Calculated properties

crystal; symmetry; system; theory; remark; result
wurtzite GaN containing 37.5 at.% scandium relative to total cations; -; stress-free, one quasi-random Ga30Sc18N48 cell, uniform polarization reversal through the layered hexagonal structure; DFT (PBEsol); "the same calculation in r2SCAN+rVV10 missed its lab check; real films switch at far lower fields"; "intrinsic coercive field from the maximum slope of the switching path, forward 14.3 MV/cm; intrinsic coercive field from the maximum slope of the switching path, backward 14.3 MV/cm"
amorphous Al2O3 with 7.2 OH/nm²; -; "reaction O-H* + AlMe2(OiPr) → O-AlMe(OiPr)* + CH4 (AlMe2(OiPr) = isopropoxodimethylaluminium) at a full inhibitor layer of (dimethylamino)trimethylsilane (bound by SiMe3(NMe2) + H* → SiC3H9* + C2H7N; 2.7 per nm²), less one molecule per cell,, 1.11 nm² cell, gas at 10 Pa"; transition-state theory on optB88-vdW//r2SCAN+rVV10; "not checked against measurements; one patch of a glass that a learned potential made; the slab has a lower form; with estimated vibrations"; "log10(net TOF / s⁻¹) at 150 °C, without competing reactions 4.4; log10(net TOF / s⁻¹) at 250 °C, without competing reactions 4.3; log10(net TOF / s⁻¹) at 350 °C, without competing reactions 4.3"
clean (0001) surface of cobalt; -; reaction HfCp(OMe)3 → Hf(OMe)3* + C5H5* (HfCp(OMe)3 = (cyclopentadienyl)trimethoxohafnium), 0.84 nm² cell; optB88-vdW//r2SCAN+rVV10; "r2SCAN+rVV10 missed its lab check on barriers; crowded by its periodic images; the saddle covers only part of the step; the saddle may be that of another motion"; "Ea from the adsorbed state 0.57 eV; transition-state level, with the zero of energy at the separated reactants -1.16 eV"
Cu3Au-type Pt3Sn; -; r2SCAN structure; r2SCAN + SOC; the lattice has imaginary phonons at 295 K in one or more functionals; ⟨vF⟩ 2.51 ×10⁵ m/s
methyl-terminated amorphous SiO2 with residual OH (2.8 Si-CH3 and 1.4 OH per nm²), a model of SiOCH; -; "reaction O-H* + RuCpEt(CO)2 → O-RuEt(CO)2* + CpH (RuCpEt(CO)2 = dicarbonyl(cyclopentadienyl)(ethyl)ruthenium) at a full inhibitor layer of (dimethylamino)trimethylsilane (bound by SiMe3(NMe2) + H* → SiC3H9* + C2H7N; 0.7 per nm²), 1.45 nm² cell"; rev-vdW-DF2//r2SCAN+rVV10; "not checked against measurements; one patch of a glass that a learned potential made; the slab may have a lower form"; "transition-state level, with the zero of energy at the separated reactants 1.11 eV; Ea from the adsorbed state 1.68 eV; change in transition-state energy due to the inhibitor (inhibited − uninhibited, most favorable site on each) 0.51 eV; ΔEr for forming the adsorbed products from the non-interacting reactants 0.75 eV; E(separated products) − E(separated reactants) 1.58 eV"
Si(111), with one F on each top Si atom; -; etch step (*Si)3SiF + HCl(g) → (*Si)2SiClF + *SiH (HCl breaking the Si-Si back bond), 1.15 nm² cell; RPBE//r2SCAN+rVV10; r2SCAN+rVV10 missed its lab check on barriers; "energy barrier from the adsorbed reactants to the transition state 2.13 eV; transition-state energy minus the sum of the isolated reactant energies 2.22 eV; back-reaction barrier 1.63 eV; overall energy barrier (largest rise from any state to a later one) 2.22 eV"
amorphous In-Ga-Zn oxide (In:Ga:Zn = 1:1:2); -; O atom (bonded to 2 In and 2 Zn at 1.91 to 2.30 Å), defect-free, quenched sample 6; HSE06 on r2SCAN geometries; "such values missed their lab check; a learned potential made the glass"; nuclear quadrupole coupling constant C_Q of ¹⁷O -1.98 MHz
covellite CuS; P63/mmc; r2SCAN structure; hybrid DFT (HSE06); -; "(ρ₀λ)_a, constant mean free path 15.6 ×10⁻¹⁶ Ω m²; resistivity–mean free path product for transport along c, constant-λ approximation 119 ×10⁻¹⁶ Ω m²; ρλ product (constant mean free path, from the direction-averaged conductivity) 22.0 ×10⁻¹⁶ Ω m²"
O vacancy near the Al2O3/4H-SiC(0001) interface; -; 5.3 Å into the amorphous Al2O3 from interface 2, the C face, (000-1), of 4H-SiC against Al2O3, at a site bonded to 3 Al; TASK; "one site in one model; a metastable level in HSE06; a lower structure may be missing; the same calculation in HSE06 missed its lab check"; ε(+2/+1) − E_VBM, 4H-SiC 2.38 eV
gas-phase dissociative electron attachment e⁻ + Hf(MeCp)2(OMe) → Hf(MeCp)(OMe) + MeCp⁻; -; -; ωB97M-V//ωB97X-D3(BJ); "not checked against measurements; spin-contaminated"; thermochemical threshold Eth(0 K) 2.73 eV
amorphous InGaZnO_x (In/Ga/Zn molar ratio 3/1/2); -; "O atom (bonded to 3 In and 1 Zn; 3.07 Å from the defect) (the 2nd highest in coupling of 3 such) at interstitial H (charge -1; as a hydroxyl; nearest metals Zn at 2.3 Å, Zn at 2.5 Å, In at 2.6 Å, In at 2.6 Å and In at 2.9 Å)"; HSE06 on r2SCAN geometries; "such values missed their lab check; a learned potential made the glass; it may ionize in a larger cell; metals trap two of the electrons, and in HSE06 such forms are almost never as stable as charge +1"; nuclear quadrupole coupling constant C_Q of ¹⁷O 2.29 MHz
the gas-phase dissociative ionization e⁻ + La(tBu)Cl2 → LaCl2 + tBu⁺ + 2 e⁻; -; -; r2SCAN-D4//ωB97X-D3(BJ); not checked against measurements; thermochemical threshold Eth(0 K) 9.04 eV
gaseous TaCl2(NMe2)3; -; -; PBE0-D3(BJ); -; "dipole moment 5.45 D; HOMO energy, E_HOMO -6.58 eV; theoretical energy difference between the LUMO and the HOMO 5.34 eV; zero-point correction 654.1 kJ mol⁻¹; standard molar entropy S°_m(298 K) 588 J/(mol K); strongest infrared absorption peak, harmonic wavenumber 989 cm⁻¹"
monoclinic HfO2; P21/c; Na on Hf's site, net spin 3 μB at charge +2 and 2 μB at charge +1; HISS; "the spin is unsure; the same atoms are lower as another defect; such values missed their lab check"; vertical PL energy, conduction band electron captured by the defect at q = +2 4.21 eV
cubic Ag; Fm-3m; interstitial F atom; PBEsol + defect scattering theory; -; specific residual resistivity (dilute limit) 3.34 μΩ cm per at.%
the gas-phase reaction Pd(Me-amd)2 + H2O → Pd(OH)(Me-amd) + HMe-amd; -; Me-amd: N,N'-dimethylacetamidinato; transition-state theory on PBE0-D3(BJ); "not checked against measurements; the saddle lies below the separated products; the barrier from the reactants' complex may be much higher"; "log10 k_eff (s⁻¹) per molecule at 100 Pa co-reactant pressure and 200 °C -5.4; log10 k_eff (s⁻¹) per molecule at 100 Pa co-reactant pressure and 300 °C -2.7; log10 k_eff (s⁻¹) per molecule at 100 Pa co-reactant pressure and 400 °C -0.8"